First-principles data

* ordered LaIn0.5Ga0.5 (P4/mmm): HSE06 near-Fermi-level density of states (DOS, window half-width ≈ 0.2 eV) 0.401 states/eV per atom, avg. Fermi velocity v_F 4.800 10⁵ m/s